At the r2SCAN meta-GGA level, MgZnO2:Ce (space group Pmc2₁) with Ce substituting 6.25% of Mg, [Ce_Mg] = 1.3×10²¹ cm⁻³ (ordered alloy, periodic array of neutral dopants, at the undoped r2SCAN lattice, no spin-orbit coupling) (remark: not checked against measurements; dopant states pin the Fermi level, so the carrier count is an estimate) shows a shift of the valence band edge on doping (aligned at the host's cores) of -0.051 eV, a spectral weight kept by the valence band edge of 93 %, a share of the valence band edge on Ce of 0.2 %, a spin splitting of the valence band edge (minority minus majority) of 0.001 eV, a shift of the conduction band edge on doping (aligned at the host's cores) of -0.028 eV and a spectral weight kept by the conduction band edge of 93 %.
According to r2SCAN+rVV10//rev-vdW-DF2, the reaction Al(iPr-amd)(C2H5)* → Al(iPr-amd)* + C2H5* on Al/Cu-terminated η2-CuAl(001) (axes b < c < a) (iPr-amd: N,N'-diisopropylacetamidinate) (remark: this method puts whole depositions too far uphill) has a reaction energy (each species adsorbed separately) of 0.79 eV.
According to r2SCAN meta-GGA, Al on Y's site next to F on O's site in cubic Y2O3 (Ia-3) (charge +1, C1 symmetry, atom: the defect's F, with 3 Y and 2 O as neighbours) has an on-site force constant (stiffest axis, with all other atoms held) of 11.6 eV/Å², an on-site force constant (middle axis, with all other atoms held) of 5.88 eV/Å² and an on-site force constant (softest axis, with all other atoms held) of 2.87 eV/Å².
At the RPBE on r2SCAN+rVV10 geometries level, one Re atom on free-standing monolayer 1H-WSe2 with two neighbouring Se vacancies in the upper face (remark: the same calculation in r2SCAN+rVV10 missed its lab check) shows a binding energy (at its deepest site, against the free atom, positive if bound) of 4.08 eV, an energy relative to the free atom (at the transition state for passing through) of -2.46 eV, an energy relative to an adatom on the pristine sheet (at its deepest site) of -4.01 eV and an energy relative to an adatom on the pristine sheet (at the transition state for passing through) of -2.39 eV.
According to transition-state theory with Eckart tunneling on ωB97M-V//ωB97X-D3(BJ), the ligand-exchange pathway from NbH3F2 + SiH4 to NbH4F + SiH3F in the gas phase (remark: not checked against measurements) has a log10 of the rate constant in cm³ molecule⁻¹ s⁻¹ (100 °C, high-pressure limit) of -26.4, a log10 of the rate constant in cm³ molecule⁻¹ s⁻¹ (200 °C, high-pressure limit) of -23.7, a log10 of the rate constant in cm³ molecule⁻¹ s⁻¹ (300 °C, high-pressure limit) of -21.9 and a log10 of the rate constant in cm³ molecule⁻¹ s⁻¹ (400 °C, high-pressure limit) of -20.6.
According to HSE06 ΔSCF on r2SCAN geometries, F on O's site next to Y on La's site in hexagonal La2O3 (P-3m1) (charge +1, on the O site with 6 La at 2.73 Å, atom: O with 1 Y at 2.20 Å and 3 La at 2.37 to 2.45 Å, 2.2 Å from the defect) (remark: such values missed their lab check) has a core-level O 1s binding-energy shift (relative to the same site in the perfect crystal) of 0.20 eV and a core-level O 1s binding-energy shift (relative to the mean over O's sites in the perfect crystal) of 0.33 eV.
At the RPBE on r2SCAN geometries level, Ge at an interstitial site in cubic Mo3Si (Pm-3n) (remark: not checked against measurements) shows a solution energy (against bulk Ge) of 6.07 eV.
According to r2SCAN with HSE06 band edges + a polaron self-interaction correction, Ca on the Be site in wurtzite BeO (in the growth that favours it most, with chemical potentials relative to the elements of -5.31 eV for Ca and -4.85 eV for Be) (remark: not converged with the cell's size; not checked against measurements) has a formation energy with Fermi level at valence band top (charge +1) of 2.68 eV.
According to r2SCAN+rVV10, the etch step (*N)2SiF2 + HF(g) + HF(g) → (*N)SiF3 + *NH + HF(g) (HF breaking the Si-N back bond, with a second HF as the proton's relay; once the site has reacted with 1 HF) on amorphous Si3N4 with NH2 and NH surface densities of 4.3 and 4.3 nm⁻² (at the Si that starts bonded to F at 1.59, F at 1.61, N at 1.73 and N at 1.75 Å, whose 1.73 Å bond breaks, 1.16 nm² cell) (remark: not checked against measurements; a better way to the gas may need less; its edge-sharing tetrahedra may be unusually reactive; one patch of a glass that a learned potential made; one site of one small amorphous model; the surface is metastable, as it has a lower form) has a desorption energy of the gaseous product of 0.79 eV.
At the rev-vdW-DF2 level, adsorbed NH on the mixed Ru/Si-terminated (110) surface of CsCl-type RuSi with a precoverage of 14.4 Si atoms per nm² (0.97 nm² cell) (remark: this method missed its lab check on clean surfaces) shows a formation energy (against NH3(g) and H2(g)) of -0.64 eV and a change in adsorption energy from the clean surface (positive if weaker) of -0.53 eV.
At the r2SCAN+rVV10//rev-vdW-DF2 level, WO2Cl2 on Si-terminated tetragonal WSi2(112) with 5.6 preadsorbed I atoms per nm² (1.24 nm² cell) (remark: the same calculation in rev-vdW-DF2 missed its lab check on clean surfaces; the surface itself rearranges; the layer rearranges into a lower form than its reference; an adsorbed state may be short-lived; it may split as it lands; may include a further rebuilding of the surface) shows a change in adsorption energy from the clean surface (positive if weaker) of 1.64 eV.
According to RPBE, Sn_5 cluster on the clean TaC(100) surface (unreacted with the surface) (remark: the same calculation in r2SCAN+rVV10 missed its lab check; a larger cell may hold a lower, longer shape) has an energy of the heaped or upright form less the flat-lying form of 0.58 eV.
At the r2SCAN ΔSCF on r2SCAN+rVV10 geometries level, a C atom (in CH3; bonded to 3 H, and to 3 Co of the surface; one of 3 alike) of the adsorbed product of the step AlMe* → Al* + Me* (earlier: AlMe3 monomer dissociates at its bond to Me, then the fragment gives Me to the face) on uncovered (0001) face of cobalt (coverage 1.19 per nm²) (remark: its lab check passed, but had no case like this; the product may have lower forms) shows a core-level C 1s binding energy (from the Fermi level, calibrated to one measured line) of 283.88 eV.
At the HSE06 hybrid DFT level, the Ge-C pair (Ge_{Al}–C_{Al}) in sapphire (Al2O3) (in its lowest form at each charge) (remark: the supercell may bias an open shell's anisotropy; a charge isn't stable at this strain; not checked against measurements) shows a change in formation energy at +2% biaxial strain in the (001) plane (charge +1, Fermi level at the valence band top) of 376 meV.
According to LAK on r2SCAN geometries, a Zn atom (neighbours O at 1.89, 1.96, 1.99 and 2.00 Å; nearest metal Zn at 2.92 Å; 2.22 Å from the defect) at an O vacancy (charge +2; the missing O was bonded to 2 In and 2 Zn; nearest metals Zn at 2.2 Å, In at 2.5 Å, In at 2.6 Å, Zn at 2.7 Å and Zn at 3.1 Å) in indium zinc oxide (amorphous, 1 In per 2 Zn) (remark: such values missed their lab check; a learned potential made the glass) has a quadrupole coupling C_Q of ⁶⁷Zn of 22.8 MHz and a field-gradient asymmetry η of 0.56.
According to HSE06 hybrid DFT, fluorine incorporated in place of oxygen in an amorphous oxide of In, Ga and Zn in the atomic ratio 2:1:2 (at an O site originally bonded to Zn at 1.98 Å, In at 2.08 Å, In at 2.09 Å) (remark: a learned potential made the glass; not checked against measurements; one site in one model) has a Fermi level, counted upwards from the conduction band minimum, at which the ion takes two electrons and parts into a neutral O vacancy and a distant ion (charge +1) of 0.61 eV.
At the DFT (PBEsol) level, Al at an interstitial site in diamond cubic Si (Fd-3m) (charge +2, 1 unpaired electron) shows a distance from Al to Si (the 4 nearest Si) of 2.48 Å, a stretching force constant between Al and Si (the 4 nearest Si) of 4.9 eV/Å², a distance from Al to Si (the 5th to 10th nearest Si) of 2.75 Å and a stretching force constant between Al and Si (the 5th to 10th nearest Si) of 1.8 eV/Å².
According to LAK on r2SCAN geometries, a Zn atom (neighbours O at 1.87, 1.94, 1.95 and 2.41 Å; nearest metal Zn at 2.58 Å; 2.34 Å from the defect) at an O vacancy (charge +2; the missing O was bonded to 1 In and 3 Zn; nearest metals Zn at 2.2 Å, In at 2.3 Å, Zn at 2.3 Å, Zn at 2.5 Å and Zn at 3.3 Å) in indium zinc oxide (amorphous, 1 In per 5 Zn) (remark: such values missed their lab check; a learned potential made the glass) has a quadrupole coupling C_Q of ⁶⁷Zn of 42.8 MHz and a field-gradient asymmetry η of 0.65.
According to PBEsol on HSE06 geometries, Hf on Al's site next to Ti on Al's site in wurtzite AlN (P63mc) (charge -1, spin 3/2, about C1 symmetry, nucleus: Ti with 4 N at 2.07 to 2.18 Å, part of the defect and with the most spin) (remark: the ground state is unsure) has a net spin on the atom (in its Voronoi cell) of 1.507 electrons.
According to LAK on r2SCAN geometries, an O atom (bonded to 1 In and 3 Zn; 2.78 Å from the defect) at an O vacancy holding two H (charge 0; as two H on metals; the missing O was bonded to 2 In and 2 Zn; nearest metals Zn at 1.8 Å, In at 2.2 Å, In at 2.4 Å, Zn at 2.6 Å and Ga at 3.3 Å) in amorphous indium gallium zinc oxide with an atomic ratio of In:Ga:Zn = 1:1:2 (remark: such values missed their lab check; a learned potential made the glass) has a quadrupole coupling C_Q of ¹⁷O of 2.85 MHz.
At the r2SCAN ΔSCF on r2SCAN+rVV10 geometries level, a surface Zr atom (bonded to 6 O, and to Cl of the adsorbate; 1.7 Å below the adsorbate-free surface's top heavy atom; one of 2 alike) beside intact adsorbed Si(nPr)Cl3 on hydroxylated monoclinic ZrO2 (-111) facet with 4.5 μ-OH groups per nm² (coverage 0.75 per nm²) (remark: its lab check passed, but had no case like this; partly dissociated, with a bond stretched by over 18%; at best metastable, as a reacted form is lower; a bond of the surface opens; less sure for a transition metal in a compound) shows a core-level Zr 3d5/2 binding-energy shift (relative to the substrate's own line) of 0.21 eV, an initial-state part of the Zr 3d5/2 shift (relative to the substrate's own line) of 0.20 eV and a final-state (screening) part of the Zr 3d5/2 shift (relative to the substrate's own line) of 0.01 eV.
According to HSE06 ΔSCF on r2SCAN geometries, the vacancy-La pair (V_{O}–La_{Hf}) in ordered Hf0.5Zr0.5O2 (Pc) (polar orthorhombic phase, Hf and Zr in alternate (001) planes, charge +1, on the O site with 2 Hf at 2.04 to 2.13 Å and 1 Zr at 2.17 Å, atom: O with 2 Zr at 2.11 to 2.24 Å, 1 Hf at 2.15 Å and 1 La at 2.44 Å, 2.4 Å from the defect) (remark: such values missed their lab check) has a core-level O 1s binding-energy shift (relative to the same site in the perfect crystal) of -0.30 eV and a core-level O 1s binding-energy shift (relative to the mean over O's sites in the perfect crystal) of -0.06 eV.
According to optB88-vdW//rev-vdW-DF2, SiI2N(CH3)2(ads) → N(CH3)2(ads) + SiI2(ads) on mixed-terminated (Si/Ti) Ti5Si3(0001) (remark: the same calculation in rev-vdW-DF2 missed its lab check; the program warned about an electronic state) has an activation barrier from the adsorbed reactant of 1.22 eV.
At the r2SCAN molecular dynamics level, the recoil ejection of HfF2 from the surface of fluorinated monoclinic HfO2(-111), with 18.3 F per nm², then modified (O replaced by 2 F: 2.3 per nm²) (kick along the outward normal to the group HfF2 as a whole, which has 5 Hf-F bonds to the surface and whose Hf lies 1.52 Å below the highest atom, 1.31 nm² cell at 0 K, one trajectory after a recoil of 10.04 eV, the departing fragment being the kicked atoms with any ligands that hung on them, less any that have broken away) (remark: may be off, as the trajectory didn't conserve energy well) shows a force pulling the departing fragment back (at 231.67 fs) of -2.43 eV/Å, a force pulling the departing fragment back (at 292.24 fs) of 0.62 eV/Å and a force pulling the departing fragment back (at 370.09 fs) of -2.23 eV/Å.
At the r2SCAN molecular dynamics level, a primary N recoil in hexagonal GaN (P6_3mc) (wurtzite structure, bonded to 4 Ga, 192-atom cell at 0 K, kicked about 3° off [11-20], 38° from pointing at a bonded neighbour, on a line that passes 0.2 Å from the N atom 3.2 Å ahead, one trajectory after a recoil of 15.7 eV) shows a kinetic energy of the struck atom (at 293.84 fs) of 0.20 eV.
According to DFT (PBEsol), the band of the bend of OH bonded to Si (mixed with the motion of the slab's own bonds; the 3rd highest in wavenumber of 3 such; one mode per cell) at the reacting site before the step O-H* + O-MoOCl3* → (O)2MoOCl2* + HCl (earlier: MoOCl4 binds at O-H and loses Cl as HCl) on amorphous SiO2 surface with 4.1 OH groups per nm² (1.5 nm² cell) (remark: not checked against measurements; one small patch, and a learned potential made the glass) has an infrared intensity (per cell, field normal to the surface) of 0.7 km/mol.
According to HSE06 (partly with r2SCAN force constants) + T-matrix and Boltzmann transport, Mn on the Ga site in rhombohedral ZnInGaO4 (R3m) (ordered model, neutral, 4 unpaired electrons, 1e20 defects/cm³, averaged over directions) (remark: the same calculation in r2SCAN missed its lab check; leaves out scattering by the defect's spin or reorientation; the real, disordered material conducts heat much less well) has a lattice thermal conductivity at 200 K of 41.6 W/(m K), a lattice thermal conductivity at 400 K of 16.9 W/(m K) and a lattice thermal conductivity at 600 K of 10.5 W/(m K).
According to HSE06 ΔSCF on r2SCAN geometries, the Cl-B pair (Cl_{C}–B_{C}) in 4H-SiC (4H polytype, charge +2, on the C site with 4 Si at 1.88 to 1.90 Å and the C site with 4 Si at 1.89 Å, atom: Si with 2 C at 1.83 Å, 1 B at 1.85 Å and 1 Cl at 2.33 Å, 1.8 Å from the defect) (remark: such values missed their lab check; the frozen core may make Si's shifts 10 to 20% too large) has a core-level Si 2p binding-energy shift (relative to the same site in the perfect crystal) of 0.79 eV and a core-level Si 2p binding-energy shift (relative to the mean over Si's sites in the perfect crystal) of 0.77 eV.
According to rev-vdW-DF2, C2H4 adsorbed on bare Ti-terminated TiN(111) (coverage 1.08 per nm², reacted: split into C2H2 (on Ti) and 2 × H (on Ti), 2 C-H bonds opened) (remark: the same calculation in r2SCAN+rVV10 missed its lab check; other products may be lower) has a reactive adsorption energy from the gas (negative if exothermic) of -4.96 eV.
According to rev-vdW-DF2, the reaction Ni(EtCp)2* → Ni(cyclo[C(CHCH3)CHCHCHCH])(EtCp)* + H* on Ni/Si-terminated NiSi(111) precovered with 5.2 Cl per nm² (1.54 nm² cell) (remark: the layer rearranges into a higher form than its reference, and a lower one may exist; the search may have missed a lower arrangement of the layer) has a C-H distance in the transition state (breaking bond) of 1.89 Å, a magnitude of the transition state's imaginary frequency (rigid slab) of 78 cm-1, a net Bader charge on the adsorbate in the transition state of -0.67 e and a zero-point correction to the forward barrier of -0.15 eV.
According to r2SCAN meta-GGA, hexagonal Ti2AlC (P6_3/mmc) (MAX-phase structure, in shear on (0001) along [2-1-10], other stresses relaxed) has a strain energy (at 1.4% shear strain) of 1.0 meV/atom, a strain energy (at 3.5% shear strain) of 6.3 meV/atom, a strain energy (at 7% shear strain) of 24.2 meV/atom, a strain energy (at 10.5% shear strain) of 51.6 meV/atom, a strain energy (at 12.2% shear strain) of 67.7 meV/atom and a strain energy (at 14% shear strain) of 84.8 meV/atom.
At the LAK on r2SCAN geometries level, an In atom (neighbours O at 2.11, 2.21, 2.22 and 2.23 Å; H at 1.80 Å; nearest metal In at 3.29 Å; 1.8 Å from the defect) at interstitial H (charge -1; as H on metal; nearest metals In at 1.8 Å, In at 3.1 Å, In at 3.4 Å, In at 3.5 Å and In at 3.5 Å) in amorphous In-Ga-Zn oxide (In:Ga:Zn = 4:1:1) (remark: such values missed their lab check, which had only other elements; a learned potential made the glass; usually not the lowest form at this charge) shows a quadrupole coupling C_Q of ¹¹⁵In of -166 MHz and a field-gradient asymmetry η of 0.13.